Au on Ti's site in tetragonal SrTiO3 (I4/mcm) (net spin 0 μB at charge -1 and 1 μB at charge -2) was studied in HISS (remark: one charge is never the lowest (negative U); depends on the cell's size; may include a distortion of the host itself; such barriers missed their lab check, and real ones can be far lower), where its classical electron-capture energy barrier from the crossing of the configuration-coordinate curves, initial charge -1 equals 0.02 eV, its Marcus barrier height for electron trapping at the defect with charge -1 equals 0.02 eV, its E_b,p (classical, CC diagram, q = -2 before capture) equals 0.59 eV and its Marcus hole-capture barrier, q = -2 equals 0.41 eV.
An O atom (bonded to 4 Zn at 1.94 to 2.05 Å) in amorphous Ga-Zn-O with Ga:Zn = 1:5 (sample 5, generated by quenching, no defect introduced) was studied in r2SCAN with semicore states (remark: such values missed their lab check; a learned potential made the glass), where its ¹⁷O quadrupole coupling C_Q (eQV_zz/h) equals -2.43 MHz.
Within r2SCAN+rVV10, the reaction 1/2 H2(g) → H(surface) on 4H polytype SiC(112̄0), adsorbed H coverage 11.2 nm⁻² on the initially clean surface (in-plane supercell area: 1.07 nm2) (remark: this method missed its lab check on metals) is found to have an average reaction energy from zero to this coverage of -1.30 eV and an average reaction energy from 7.5 per nm² to this coverage of -1.31 eV.
Os/β-Si₃N₄(0001) (single adatom, clean surface) was studied in r2SCAN+rVV10 (remark: the surface is metastable, as it has a lower form), where its closest N separation at the energetically most favourable adsorption site equals 2.03 Å, its height above the topmost atom of the clean surface at the most stable adsorption site equals 0.29 Å, its net Bader charge at the lowest-energy adsorption site equals 0.43 e and its adatom spin moment magnitude (Hirshfeld) at the preferred adsorption site equals 1.70 Bohr magnetons.
atomic H adsorbed on Ir(111) precovered with 1.9 (Cp) per nm² (1.61 nm² cell) was studied in r2SCAN+rVV10//rev-vdW-DF2 (remark: the same calculation in rev-vdW-DF2 missed its lab check on clean surfaces; the layer has a lower arrangement that the search missed), where its formation energy E_f with respect to gaseous H₂ equals -0.64 eV.
Within PBE0-D3(BJ)//ωB97X-D3(BJ), the reactant complex of the gas-phase ligand exchange Ni(tmeda)Cl2 + AlI3 → Ni(tmeda)ClI + AlClI2 (triplet; tmeda: tetramethylethylenediamine) (remark: not checked against measurements) is found to have an enthalpy relative to the separated reactants at 298 K of -127.5 kJ mol⁻¹.
Ca impurity in NiSi (Pnma) (Δμ_i ≤ 0 and vacancy E_f ≥ 0 as the only bounds on the rich limits, no limits from other compounds) was studied in optB86b-vdW on r2SCAN geometries (remark: the same calculation in r2SCAN missed its lab check; this route is in doubt), where its equilibrium activation energy Q for diffusion via Si vacancies in the Ni-rich limit, measured from its lowest-energy site equals 1.57 eV and its Q (V_Si mechanism, equilibrium, Si-rich, from the most stable site) equals 2.55 eV.
Within HSE06 ΔSCF on r2SCAN+rVV10 geometries, a surface N atom (bonded to 3 Al, and to C of the adsorbate; level with the adsorbate-free surface's top heavy atom) beside intact adsorbed hexafluorobutadiene on bare AlN(10-10) (coverage 1.08 per nm²) (remark: its lab check passed, but had no case like this; at best metastable, as a reacted form is lower) is found to have a N 1s binding energy (referenced to the vacuum level of the adsorbate-free surface, calibrated to one measured line) of 402.54 eV and a binding energy offset of the nitrogen 1s photoemission peak from the substrate's own peak of 1.42 eV.
Within r2SCAN ΔSCF on r2SCAN+rVV10 geometries, a Si atom (in ClH2Si; bonded to 2 H and Cl, and to O of the surface) of reacted SiH2Cl2 (split into ClH3OSi (with OH from the slab, with no bond to the surface) and Cl (on Al)) on hydroxylated α-Al₂O₃(0001) substrate with 5.1 × 10¹⁴ terminal and 5.1 × 10¹⁴ bridging OH groups per cm² (0.73 nm⁻² coverage) (remark: its lab check passed, but had no case like this; other products may be lower) is found to have a Si 2p3/2 binding energy (referenced to the vacuum level of the adsorbate-free surface, calibrated to one measured line) of 107.45 eV.
A C atom (bonded to O and Cr; one of 6 alike) of gaseous hexacarbonylchromium (Cr(CO)6) (isolated molecule) was studied in all-electron r2SCAN ΔSCF on r2SCAN+rVV10 geometries, where its C 1s binding energy shift relative to C bonded to 4 H in gas-phase CH₄ equals 2.68 eV.
Within LDA on r2SCAN+rVV10 geometries, an unsupported 6-cation-layer slab model of the rutile (P42/mnm) TiO₂ (110) surface (In-doped on Ti sites in a 2×1 cell, 2 In and 1 O vacancy per 38 Å² cell, bare, dopants in the outermost cation layer) (remark: the same calculation in r2SCAN+rVV10 missed its lab check) is found to have a segregation energy of indium relative to the middle of the film, negative if favourable of -0.494 eV per In.
An O atom (bonded to 4 In; 3.55 Å from the defect) (the higher in coupling of 2 such) at interstitial H (charge +1; as a hydroxyl; nearest metals In at 2.4 Å, In at 2.4 Å, In at 2.8 Å, In at 2.9 Å and In at 2.9 Å) in amorphous In-Ga oxide (In:Ga = 3:1) was studied in HSE06 on r2SCAN geometries (remark: such values missed their lab check; a learned potential made the glass), where its ¹⁷O quadrupole coupling C_Q (eQV_zz/h) equals -1.55 MHz.
InGaZnO₄:Ge (R3m) at a doping concentration of 4.9×10²⁰ cm⁻³ (4% of Zn replaced) (gallium and zinc occupying different crystal layers, neutral dopant superlattice, r2SCAN cell parameters of the undoped host, SOC excluded) was studied in r²SCAN (remark: the same calculation in HSE06 missed its lab check), where its Fermi level relative to the valence band maximum equals 2.833 eV, its energy upshift ΔE of the fundamental absorption edge equals 1.090 eV, its electron conductivity effective mass equals 0.397 mₑ and its bare plasma frequency ω_p equals 1.85 eV.
RuO₄(ads) → RuO₃(ads) + O(ads) over I-precovered (4.1 per nm²) Ru/Si-terminated RuSi(110) of the CsCl type (periodic surface cell of 0.97 square nanometres) was studied in harmonic transition-state theory on r2SCAN+rVV10//rev-vdW-DF2 (remark: the same calculation in rev-vdW-DF2 missed its lab check on clean surfaces' barriers; the surface itself rearranges; the layer rearranges into a higher form than its reference, and a lower one may exist; an earlier saddle may be higher; may be too fast, as any rise to the separated fragments isn't counted), where its log₁₀ of the forward rate constant k_f (s⁻¹) at 200 °C equals 10.1, its log₁₀ of the forward rate constant k_f (s⁻¹) at 300 °C equals 10.6, its log₁₀ of the forward rate constant k_f (s⁻¹) at 400 °C equals 10.9 and its log10(reaction probability per collision from the gas) at 300 °C, site blocking by the layer ignored equals 0.0.
Li on Ge's site in alpha-quartz GeO2 (P3121) was studied in DD-RSH-CAM (remark: a further charge may be stable), where its highest stable charge state equals 3 e and its lowest charge state that is stable equals -3 e.
An In atom (bonded to 6 O at 2.09 to 2.58 Å) in amorphous In-Ga-O with In:Ga = 2:1 (sample 6, generated by quenching, no defect introduced) was studied in r2SCAN with semicore states (remark: such values missed their lab check, which had only other elements; a learned potential made the glass), where its ¹¹⁵In NQCC (C_Q) equals 256 MHz.
Within r2SCAN+rVV10, the reaction OH* + tBuOH → OtBu* + H2O (surface group's replacement) on hydroxylated rutile SnO₂(110) with 4.7 terminal OH and 4.7 bridging OH per nm² (1.29 nm² simulation cell) (remark: not checked against measurements; sensitive to the slab's thickness) is found to have an energy of reaction between isolated reactants and isolated products of 0.09 eV.
Within B3LYP-D4/C-PCM, the aqueous cleavage of the Si-O bond of SiF3-OSi(OH)3 (a cluster model of SiO2) by OH⁻ (no further explicit waters, etchant at 1 mol/L, associative path) (remark: this method missed its lab check; with so few waters the barrier may be far off) is found to have a rise in G at 25 °C evaluated between the same two points as the ωB97M-V barrier of 86.3 kJ mol⁻¹.
Within B3LYP-D4/C-PCM, the aqueous cleavage of the Si-Si bond of SiF-Si at a corner of a ten-atom cage cut from silicon and capped with H, as on a (111) face (a cluster model of silicon) by water (helped by H3PO4) (associative attack at 1 molar etchant, with 3 more water molecules included explicitly) (remark: this method missed its lab check) is found to have a rise in G at 25 °C evaluated between the same two points as the ωB97M-V barrier of 124.9 kJ mol⁻¹.
Within PBEsol, Ti solute atom at the [11̄0]-axis Σ11 symmetric tilt CSL boundary on the (332) plane of fcc Al (area per solute atom of 1.12 nm²) (remark: only its sign in r2SCAN was checked against measurements; may depend on the cell's size) is found to have a Rice-Wang change in work of separation per solute atom, solute at its most stable site on either fracture surface (negative if embrittling) of 0.17 eV.
the displacement of 2 H₂O from [Sr(H₂O)₉]²⁺(aq) by C₃H₂O₄²⁻(aq) to form [Sr(C₃H₂O₄)(H₂O)₇](aq) (ligand, in any protonation state: malonate) was studied in LC-ωPBE-D3(BJ)/SMD//B3LYP-D4 with no outer waters (remark: the same calculation in ωB97M-V/SMD missed its lab check; the method's mean absolute error on like measurements is 10.4 log units), where its binding constant expressed as log10 K at 25 °C equals 6.6.
Within HSE06, nitrogen on the oxygen site with added hydrogen near the interface of a-HfO₂ on a-InGa₃Zn₂O₈ (2.3 Å into the a-InGa₃Zn₂O₈ from interface 1) (remark: one site in one model; includes a wider rearrangement of the stack; not checked against measurements) is found to have an E_bind of H (isolated-atom reference, positive = stable against loss of the atom), same charge +2 with and without the atom of 3.58 eV, an E_bind of H (isolated-atom reference, positive = stable against loss of the atom), same charge +1 with and without the atom of 3.39 eV, an E_bind of H (isolated-atom reference, positive = stable against loss of the atom), same charge 0 with and without the atom of 4.73 eV and an energy released on binding a free H atom, with the Fermi level at the conduction-band minimum of amorphous InGa₃Zn₂O₈ of 4.40 eV.
Within DD-PBE0 on HSE06 geometries, a complex of a N substitutional on O and a Ga substitutional on Zr in m-ZrO₂ (charge +1, spin 1/2, on the O site with 3 Zr at a mean 2.09 Å, about C1 symmetry, nucleus: Zr with 7 O at 2.02 to 2.37 Å, 3.29 Å from the atom with the most spin) (remark: this charge is never the stable one; the isotropic part lacks core polarization) is found to have a Zr-91 spin-dipolar hyperfine constant A_dip (A∥ = A_iso + 2A_dip) of -2.07 MHz.
An O atom (bonded to 1 In and 2 Ga; 3.90 Å from the defect) at an O vacancy (charge 0; the missing O was bonded to 2 In and 2 Ga; nearest metals In at 1.9 Å, Ga at 1.9 Å, Ga at 2.4 Å, In at 2.4 Å and In at 3.6 Å) in amorphous mixed oxide of indium, gallium and zinc in the atomic proportions 2:3:1 was studied in HSE06 on r2SCAN geometries (remark: such values missed their lab check; a learned potential made the glass), where its ¹⁷O quadrupole coupling C_Q (eQV_zz/h) equals 5.97 MHz.